Calculated properties

Formula & Symmetry & System & Functional & Remark & Result \\
\hline
β-Si$_{3}$N$_{4}$ & - & complex of a titanium-on-silicon substitution and a missing nitrogen atom, charge -2, spin 1/2, on the N site with 3 Si at a mean 1.74 Å, about Cs symmetry, nucleus: N with 2 Si at 1.67 to 1.68 Å and 1 Ti at 2.00 Å, 2.0 Å from the atom with the most spin & DFT-HSE06 & - & isotropic part of the nitrogen-14 hyperfine tensor -5.62 MHz; nitrogen-14 anisotropic hyperfine parameter (A∥ − a)/2 0.66 MHz; ¹⁴N NQCC 1.37 MHz; η$_{Q}$ 0.65; Voronoi atomic spin population ρ 0.015 electrons; PAW-sphere s spin population of the atom -0.002 electrons \\
GaN & - & interstitial fluorine, charge 0, spin 1/2, about Cs symmetry, nucleus: N with 4 Ga at 1.93 to 1.97 Å, 2.72 Å from the atom with the most spin & PBEsol on HSE06 geometries & this charge is never the stable one & isotropic part of the nitrogen-14 hyperfine tensor 13.5 MHz; nitrogen-14 anisotropic hyperfine parameter (A∥ − a)/2 5.18 MHz; ¹⁴N NQCC 0.14 MHz; Voronoi atomic spin population ρ 0.100 electrons \\
wurtzite AlN & P63mc & As on N's site, charge +3, spin 1/2, about C1 symmetry, nucleus: N with 4 Al at 1.83 to 1.92 Å, 3.19 Å from the atom with the most spin, mean of 2 alike & DD-PBE0 on HSE06 geometries & - & isotropic part of the nitrogen-14 hyperfine tensor 8.99 MHz; nitrogen-14 anisotropic hyperfine parameter (A∥ − a)/2 4.21 MHz; ¹⁴N NQCC 0.35 MHz; Voronoi atomic spin population ρ 0.079 electrons \\